monoclinic ordered Ta₀.₅Nb₀.₅Mo (C2/m) was studied in PET-OMat-S (machine-learned potential), where its atomic volume equals 16.9 Å^3/atom.